Computed values

## K2CN2 (C2/m)
AFQMC results
cohesive energy per atom: 4.322 eV per atom

## Na2MgH4 (I4/mmm, #139)
AFQMC results
cohesive energy per atom: 2.176 eV per atom

## CFN (P4/nmm, #129)
AFQMC results
cohesive energy per atom: 4.470 eV per atom

## InSbS2 (R3m, #160)
AFQMC results
cohesive energy per atom: 3.158 eV per atom

## SiF4 (I-43m, #217)
AFQMC results
cohesive energy per atom: 5.042 eV per atom

## CS2 (C2/c, #15)
AFQMC results
cohesive energy per atom: 4.198 eV per atom

## CaCu2S2 (P-3m1)
AFQMC results
cohesive energy per atom: 4.084 eV per atom